Simulation summary

Calculations on Nb2TeSI2 (#44) (gap: G0W0, wavelength: 1064, thickness: 500) with an independent-particle absorption spectrum (r2SCAN+rVV10, shifted to G0W0's gap) yield a calculated absorption onset relative to the band gap of 0.05 eV and a spread of the absorption onset energy E_onset between polarisations of 0.28 eV.